DFT results

Q: What does r2SCAN meta-GGA give for Li<sub>2</sub>CaHgAl<sub>6</sub>Si<sub>6</sub>O<sub>24</sub> (P-3, no. 147)?
A: The modulus of rigidity is 26 GPa and the elastic modulus is 71 GPa.